Mg22Ti6O27 (P2/m) was studied in DFT (r2SCAN), where its shear modulus μ equals 136 GPa and its Young's modulus of elasticity equals 323 GPa.

Within DFT (r2SCAN), Ba3Ga3PaGe2O14 (P321) is found to have a volume of 15 A^3/atom.

Within DFT (r2SCAN), In4GeS4 (Pa-3) is found to have a shear modulus μ of 19 GPa and a Young's modulus of elasticity of 49 GPa.

In the lab, ZnO (P63mc) shows a cohesive energy of 3.78 eV per atom (heats of formation). In the lab, ZnO (wurtzite, P63mc) shows a density of 5.7 g/cm³ (300 K). ZnO (F-43m) was studied in DFT (r2SCAN), where its density equals 5.73 g cm⁻³, its formation energy with respect to competing phases equals 9 meV/atom and its E_coh per atom equals 3.78 eV atom⁻¹.